First-principles data

| formula | space group | functional | distance to the next valence band [eV] |
|---|---|---|---|
| LaO₆SbSr₂ | No. 225 | r²SCAN | 0.00 |
| RbTlH2Cl4 | I422 | r2SCAN+rVV10 | 0.91 |
| F₂OPb₂ | No. 137 | r²SCAN | 0.00 |
| Nd₂Rb₂Se₆Zr | No. 12 | r2SCAN+rVV10 | 0.00 |
| monoclinic Nb₁₂O₃₃W | - | r²SCAN | 0.01 |
| Cr₂CsO₈Y | No. 164 | r²SCAN | 0.04 |
| δ-O₃W | - | r²SCAN | 0.00 |
| Cs3Tl3GeBr8 | R-3m | r2SCAN+rVV10 | 0.10 |
| CdO₅Se₂ | No. 15 | r²SCAN | 0.01 |
| H₂Se₃Th₂ | No. 71 | r²SCAN | 0.72 |
| Rb₂S₄Si | No. 12 | r2SCAN+rVV10 | 0.03 |
| N₂W | No. 227 | r²SCAN | 0.00 |
| C₆H₁₀O₂S | No. 62 | r2SCAN+rVV10 | 0.00 |
| C₁₂H₁₂O₄ | No. 12 | r2SCAN+rVV10 | 0.14 |
| KCd2Zn2As2P | R-3m | r²SCAN | 0.00 |
| Ca₂O₈SnTi₂ | No. 12 | r²SCAN | 0.00 |
| Ag₂AsK₄P | No. 38 | r2SCAN+rVV10 | 0.24 |
| Ba₅Ga₂Se₈ | No. 64 | r2SCAN+rVV10 | 0.00 |
| LaO₁₁Ta₃Ti | No. 5 | r²SCAN | 0.00 |
| AsTe2 | P21 | r2SCAN+rVV10 | 0.02 |
| Br₆RbThTl | No. 163 | r2SCAN+rVV10 | 0.29 |
| Ba3Sc2Ge4O14 | C2 | r²SCAN | 0.22 |
| AcLaMgO₄ | No. 63 | r²SCAN | 0.13 |
| BiIrTe | P213 | r²SCAN | 0.40 |